compound  symmetry  case  theory  remark  result
wurtzite AlN  P63mc  interstitial Cl, charge +1, no free-carrier scattering, 1e20 defects/cm³  r²SCAN + T-matrix and Boltzmann transport  this method missed its lab check on dopants that give free carriers; the defect's scattering is probably a little low  κ_lat perpendicular to c at 300 K 141 W/mK; phonon thermal conductivity parallel to the c-axis at T = 300 K 131 W/mK
reaction in which H2PO4⁻ helps water split the Si–N bond of the silicon nitride model fragment Si(NH2)2(OH)-NHSiH3 in an aqueous medium  -  plus 3 explicit H2O, etchant conc. 1 M, proceeding associatively  PBE0-D3(BJ)/SMD//B3LYP-D4  this method missed its lab check; probably overstates the barrier, as another protonated group would leave first; ωB97M-V's Si-N barriers are far below those from measured etch rates  Δ‡G at 25 °C (greatest increase from the reactants or any preceding local minimum) 48.1 kJ/mol; per-bond log10 TST rate (rate in s⁻¹) for 1 M etchant at T = 25 °C 4.4
(10-15) symmetric tilt boundary about the [1-210] axis in hexagonal close-packed Zr  -  -  GGA-PBEsol  the same calculation in r2SCAN missed its lab check; may depend on the cell's size  grain boundary formation energy 0.654 J m-2
B substituting for Si at the coincidence interface of tetragonal WSi2(110) with Si-terminated 3C-SiC(111)  -  one solute atom per 0.71 nm², matched at 4:9 surface cells, rotated by 0.2°, SiC strained by -1.7% and -2.5%  r²SCAN  not checked against measurements; an idealized interface, with no sites tried inside the SiC; includes a transfer of charge that parted faces wouldn't have  ΔE_seg (substitutional site in bulk WSi2 → SiC fracture surface, < 0 if bound) 0.59 eV
the Σ27 (115)[1-10] symmetric tilt grain boundary in rock-salt MgO  -  -  r²SCAN  -  r_min(Mg–Mg) 2.71 Å; shortest Mg-O distance 1.81 Å; r_min(O–O) 2.75 Å
Ti(N(CH3)2)2(HCl)(NH) adsorbed on N/Ti-terminated TiN(100)  -  -  r²SCAN+rVV10//rev-vdW-DF2  the same calculation in rev-vdW-DF2 missed its lab check  formation energy (reference states: Ti(s), CH4(g), NH3(g), HCl(g), H2(g)) 0.05 eV
otherwise uncovered silicon (001) surface with 2×1 periodicity  -  reaction BH* → B* + H* (decomposition of an adsorbed fragment; the group's H moves to a surface Si atom that is bonded to its site) bridging neighbouring atoms of two dimers in one row (Si and Si), surface supercell of 2.36 nm²  r²SCAN+rVV10  its electronic state is in doubt; the surface rearranged as it relaxed  transition-state interatomic distance of the H–Si bond made in the reaction 1.62 Å; transition-state interatomic distance of the B–H bond broken in the reaction 1.64 Å; lower bound on ν‡ (imaginary mode, absolute value) 846 cm⁻¹
amorphous In-Ga-Zn oxide (In:Ga:Zn = 3:1:2)  -  O atom (bonded to 1 In, 1 Ga and 1 Zn; 3.04 Å from the defect) at an O vacancy (charge +2; the missing O was bonded to 2 In and 1 Ga; nearest metals In at 2.3 Å, In at 2.4 Å, Ga at 2.6 Å, Zn at 3.4 Å and Ga at 3.5 Å)  HSE06 on r²SCAN geometries  such values missed their lab check; a learned potential made the glass  ¹⁷O quadrupolar coupling constant C_Q 5.25 MHz
WCl5 adsorbed on amorphous SiO2 with 4.1 Si-CH3 per nm²  -  coverage 0.69 per nm², intact  r²SCAN+rVV10  one small patch, and a learned potential made the glass  net QTAIM charge of the adsorbate -0.05 e; adsorbate-induced shift of the vacuum level 0.65 eV; absolute Hirshfeld spin moment of the adsorbate 0.98 μ_B
gaseous bis(dimethylamino)dimethylsilane (SiMe2(NMe2)2)  -  Si atom (bonded to 2 N and 2 C), free molecule  r²SCAN on r²SCAN+rVV10 geometries  -  Bader effective charge of silicon in the ground state 2.95 e; atoms-in-molecules (AIM) charge on Si with the core vacancy present and its charge counted 2.45 e
amorphous HfO2 on amorphous In3GaZn2O8  -  Hf atom (bonded to 6 O at 1.97 to 2.24 Å; 2.5 Å from the defect's centre; 0.6 Å into the amorphous HfO2 from the interface) at an O vacancy (charge +2; 1.6 Å into the amorphous In3GaZn2O8 from the interface) in a stack  PBEsol ΔSCF on HSE06 geometries  atoms' shifts narrowly missed their lab check; one small model of the interface; includes a wider rearrangement of the stack; the frozen core made Hf's shifts 21% too large in test molecules  core-level shift (CLS) of Hf 4f from its mean binding energy inside the pristine (defect-free) amorphous HfO2 0.50 eV; Hf 4f initial-state shift with respect to the average binding energy in the interior of the amorphous HfO2 without the defect 0.50 eV; screening contribution to the Hf 4f binding-energy shift with respect to the average inside the a-HfO2 without the defect 0.00 eV
single Al atom on free-standing graphene with a mono-H-terminated divacancy (4 rim atoms, one H each)  -  -  RPBE on r²SCAN+rVV10 geometries  the same calculation in r2SCAN+rVV10 missed its lab check  Eb at the lowest-energy site, relative to the free atom (positive = bound) 0.75 eV; energy of the transition state for crossing the sheet, with the free atom as zero 0.81 eV; most favorable site energy, adatom on the perfect sheet as reference -0.10 eV; energy of the penetration transition state referenced to the adatom on the pristine sheet 1.46 eV
gas-phase ion-pair formation e⁻ + TaCl5(py) → TaCl4(py)⁺ + Cl⁻ + e⁻  -  py: pyridine  PBE0-D3(BJ)//ωB97X-D3(BJ)  not checked against measurements  Eth (thermochemical, 0 K) 6.58 eV
porous organosilicate glass (SiCOH) with a CH3:Si ratio of 2:3 (Si27C18O45H54 model)  -  one Ar atom, at rest in the lowest-energy site of one cell, centered 2.85 Å from the nearest atom of the pristine glass, shortest contact Ar–H 2.89 Å  r²SCAN+rVV10  the glass is a bond-switching model  Ar Bader charge 0.00 e; maximum atomic displacement of the glass 0.19 Å; deformation energy of the glass 0.01 eV
amorphous In-Zn-O with In:Zn = 2:1  -  In atom (bonded to 6 O; 3.78 Å from the defect) at interstitial H (charge -1; as a hydroxyl; nearest metals Zn at 2.5 Å, Zn at 2.6 Å, In at 2.6 Å, In at 2.6 Å and In at 2.8 Å)  HSE06 on r²SCAN geometries  such values missed their lab check, which had only other elements; a learned potential made the glass; it may ionize in a larger cell; metals trap two of the electrons, and in HSE06 such forms are almost never as stable as charge +1; includes a lasting rearrangement of the glass  ¹¹⁵In C_Q -192 MHz
Ti5Si3 (pentatitanium trisilicide)  P6_3/mcm, no. 193  point defect V_{Ti}, Ti sublattice, 4d sites  PBEsol + defect scattering theory  not checked against measurements; only the initial slope, as a whole at.% may add far less  average residual resistivity per at.% over crystal directions, dilute limit 97.5 μΩ cm per at.%
niobium-doped R3m InGaZnO4 with a dopant concentration of 1.4×10²¹ cm⁻³ (11.1% of the gallium sites)  -  periodically doped crystal, Ga and Zn segregated by layer, neutral dopants in a Cs configuration, cell held at the pristine r2SCAN size and shape, no spin-orbit interaction  TASK on r²SCAN geometries  not checked against measurements; another form is close in energy, and other methods may prefer it  percentage contribution of niobium to the conduction band minimum (CBM) 1.1 %; conduction band edge spin splitting (minority minus majority) 0.037 eV
amorphous Ga-Zn-O with Ga:Zn = 2:1  -  Zn atom (neighbours O at 1.89, 1.96 and 2.19 Å; nearest metal Ga at 2.52 Å; 4.31 Å from the defect) with the most spin in its sphere at an O vacancy holding one H (charge 0; as H on metal; the missing O was bonded to 3 Ga; nearest metals Ga at 1.5 Å, Ga at 2.0 Å, Ga at 2.7 Å, Zn at 2.8 Å and Zn at 3.4 Å)  r²SCAN  not checked against measurements; a learned potential made the glass; the isotropic part lacks core polarization; this form is never the stable one in HSE06  isotropic ⁶⁷Zn hyperfine coupling constant 531 MHz; ⁶⁷Zn hyperfine tensor eigenvalue closest to zero 518 MHz; intermediate-magnitude principal component of the zinc-67 hyperfine interaction 520 MHz; largest-magnitude principal value of the ⁶⁷Zn hyperfine tensor 554 MHz
Pb2ZrTiO6 (PZT 50/50)  R3m, no. 160  point defect Cu_{i}  DD-RSH-CAM  a lower state may be missing; less sure for a partly filled d or f shell; a charge may not be stable; this method missed its lab check  E(2+/3+) - E_VBM 0.03 eV; E_CBM - E(2+/3+) 4.35 eV
interstitial N at the Σ11 (113)[1-10] symmetric tilt grain boundary in L12 Al3Sc  -  Γ = 1/1.11 atoms/nm²  GGA-PBEsol  not checked against measurements  Rice-Wang ΔW_sep per solute, most favorable free-surface site on either side of the fracture (< 0 embrittling) -0.34 eV
InGaZnO4 in the amorphous phase  -  O atom (bonded to 2 In and 1 Ga; 2.47 Å from the defect) at interstitial H (charge +1; as a hydroxyl; nearest metals Ga at 2.4 Å, Ga at 2.6 Å, In at 2.7 Å, In at 2.8 Å and In at 2.8 Å)  HSE06 on r²SCAN geometries  such values missed their lab check; a learned potential made the glass  ¹⁷O quadrupolar coupling constant C_Q 5.80 MHz
MoOCl bound to the (001) face of β-Mo2N terminated by both molybdenum and nitrogen  -  -  rev-vdW-DF2  this method missed its lab check on binding energies  harmonic free energy of adsorption at 10 Pa and 200 °C -4.45 eV; harmonic free energy of adsorption at 10 Pa and 300 °C -4.15 eV; harmonic free energy of adsorption at 10 Pa and 400 °C -3.85 eV
otherwise H-passivated 4H-SiC (000-1) surface  -  reaction CH3* + H* → CH2* + H2(g) (elimination from an adsorbed fragment; the group's H leaves with the other site's H) at two neighbouring top atoms (C-CH3 and C-H), simulation cell of area 0.98 nm²  rev-vdW-DF2//r²SCAN+rVV10  not checked against measurements  energy of the separated products relative to the initial state 3.98 eV; reaction energy (to the adsorbed products, before desorption) 3.90 eV; energy cost of releasing the product molecule from the surface into the gas phase 0.08 eV
Ru(acac)2(CO) adsorbed on Ru(10-11)  -  acac: acetylacetonate  rev-vdW-DF2  some starts fell apart, so it may be short-lived  longest carbon-oxygen bond length in the adsorbate 1.42 Å; C–H bond length in the adsorbate 1.15 Å; Ru–C bond length in the adsorbate 2.00 Å
a free-standing (101) film of 5 cation layers cut from tetragonal (P42/nmc) HfO2  -  indexed on a 3.6 × 3.6 × 5.2 Å cell, 1×2 cell, bare  r²SCAN+rVV10  not checked against measurements; it may have no barrier to the lower form; only metastable; the k-mesh can miss a band edge  ionisation potential averaged over the two faces 7.29 eV; electron affinity averaged over both surfaces 2.33 eV; computed band-gap energy (counting any surface states) 4.95 eV
amorphous In-Ga-Zn oxide (In:Ga:Zn = 10:1:1)  -  hydroxyl's O at interstitial H (charge +1)  LAK with a full core hole on r²SCAN geometries  such values missed their lab check; a learned potential made the glass; some sites aren't minima in HSE06; some sites include a lasting rearrangement of the glass  spread (1 s.d.) of the shift in the centre of gravity of the O K-edge absorption among 15 sites 0.20 eV; shift of the centroid of the O K-edge absorption (relative to the same atom without the defect, mean over the 4 sites where it's bonded to 2 In) 1.04 eV; ⟨ΔE_centroid⟩ (O K-edge XAS, same atom with defect minus without, mean over the 4 sites bonded to 2 In and 1 Zn) 0.91 eV; shift of the centroid of the O K-edge absorption (relative to the same atom without the defect, mean over the 7 sites where it's bonded to 3 In) 1.01 eV
aqueous conversion of [MoO2(C6H5O)(OH)(H2O)2] (octahedral, singlet, ligand bound by 1 phenolic O) to [MoO2(C6H5O)(OH)(H2O)] (trigonal bipyramidal, singlet, ligand bound by 1 phenolic O)  -  balanced by liquid water; ligand, in any protonation state: phenolate  ωB97M-V/SMD//B3LYP-D4 with 12 explicit outer waters and a learned potential's vibrations  not checked against measurements; unsure by about 10 kJ/mol  ΔG°(25 °C) 19.0 kJ/mol
the gas-phase reaction Al(CH3CH(CH2)CH3)2Cl → AlH(CH3CH(CH2)CH3)Cl + CH3C(CH2)CH3  -  -  transition-state theory on CCSD(T)//PBE0-D3(BJ) with Lindemann falloff  the same calculation in ωB97M-V missed its lab check on main-group rates  log10 k (s⁻¹) at 300 °C in 100 Pa N2 1.9
hydroxylated m-ZrO2(-111) surface (4.5 bridging OH/nm²)  -  reaction MoO2Br2 → MoO2Br* + Br*, cell footprint 1.33 nm², gas pressure set to 10 Pa  transition-state theory on optB88-vdW//r²SCAN+rVV10  r2SCAN+rVV10 missed its lab check on sticking probabilities; an approximate top, which may be no true saddle; an unconfirmed saddle; includes a rearrangement of the surface; the adsorbed molecule has a nearly broken bond; the product can fall back, so it assumes a further step that takes 1 s; with estimated vibrations  lg(r_net / s⁻¹) per site, competing pathways excluded, T = 150 °C -0.7; lg(r_net / s⁻¹) per site, competing pathways excluded, T = 250 °C -0.7; lg(r_net / s⁻¹) per site, competing pathways excluded, T = 350 °C -0.6; lg(r_net / s⁻¹) per site, competing pathways excluded, T = 450 °C -0.6
atomic S adsorbed on bare anatase TiO2(101)  -  at an adsorbate coverage of 0.86 per square nanometre  RPBE-D3//r²SCAN+rVV10  not checked against measurements  adsorption energy E_ads (negative = exothermic) -1.67 eV
Cu diffusion in bulk fcc Au  -  -  r²SCAN  this method missed its lab check  activation energy for migration of the Cu–vacancy pair on Au sites 0.52 eV
wurtzite GaN  P63mc  interstitial Ag, net spin 1 μB at charge +2 and 0 μB at charge +1  r²SCAN  one charge would lose its carrier to a band; from an extrapolated curve; such barriers missed their lab check, and real ones can be far lower  Marcus hole-capture barrier, q = +1 0.18 eV